DFT results

| Compound | Symmetry | Case | Method | Remark | Result |
|---|---|---|---|---|---|
| Ni₄Pt₃Fe | Immm | - | r²SCAN | - | cell parameter a 3.627 Å; unit-cell edge length b 3.777 Å; c lattice constant 14.85 Å; volumetric mass density 14.30 g/cc; average nearest-neighbor distance 2.554 Å |
| K2MoOCl5 | I4mm | -1% uniaxial strain along [100] | PBEsol | doubtful | average electron effective mass 1.57 m_0 |
| Ga2BPAs2 | Imm2 | +2% biaxial strain in the (001) plane | vdW-DF-cx | doubtful: the gap is so narrow that the bands may be inverted | hole effective mass mh* harmonically averaged over directions 0.162 m_0 |
| AlWSe₄ | C2/m | - | LC-ωPBE | doubtful | calculated band gap 3.69 eV |